Computed values

N_Si–H complex near the SiO2/Si(001) interface (model 2) (distance from interface 1 into the Si: 8.3 Å) was studied in HSE06 (remark: one site in one model; shallow levels aren't counted; the passivant doesn't stay bonded at the defect), where its stable charge across the gap of Si equals 0.00 e.